Computed values

ordered W0.75Mo0.25Si2 (Cmmm, orthorhombic), Ge_Si defect (next to 1 Mo, 5 Si and 4 W), 12.5% Ge
functional: LAK
density of states within about 0.4 eV of the Fermi level: 0.103 states/eV per atom

(001)-oriented titanium monotelluride surface (Pnma, orthorhombic), 10.0 Å film
functional: r²SCAN
work function: 4.07 eV